lanthanum platinum silicide LaPtSi$_{3}$ [I4mm, no. 107], fixed LaPtGe$_{3}$ cell by hybrid DFT (HSE06) => lowest zone-centre optic mode frequency (negative when imaginary) 79.31 1/cm
L12 Pt3Ti [Pm-3m] by WC => lowest zone-centre optic mode frequency (negative when imaginary) 103.3 1/cm
cadmium antimonide CdSb$_{2}$ [I4$_{1}$22, no. 98] by DFT (r2SCAN) => lowest zone-centre optic mode frequency (negative when imaginary) 38.09 1/cm
Ag$_{2}$HgSnS$_{3}$Se [Cm, no. 8] by PET-OMAD-S+D3(BJ) (machine-learned potential) => lowest zone-centre optic mode frequency (negative when imaginary) 17.22 1/cm
ordered CdS$_{0.6}$Te$_{0.4}$ [I$\bar{4}$m2, no. 119], under uniaxial strain of -1.5% in the [001] direction by PET-OMAD-S+D3(BJ) (machine-learned potential) => lowest zone-centre optic mode frequency (negative when imaginary) 25.61 1/cm
Cu2HgSnS4 [I-42m], -1% uniaxial strain along [110] by DFT (r2SCAN) => lowest zone-centre optic mode frequency (negative when imaginary) 43.92 1/cm
ordered Ga$_{0.75}$Al$_{0.25}$P$_{0.5}$Sb$_{0.5}$ [P3m1, no. 156] by DFT-PBEsol => lowest zone-centre optic mode frequency (negative when imaginary) 39.45 1/cm
LaPd3Si [P4mm] by MACE-MPA-0 (machine-learned potential) => lowest zone-centre optic mode frequency (negative when imaginary) 73.80 1/cm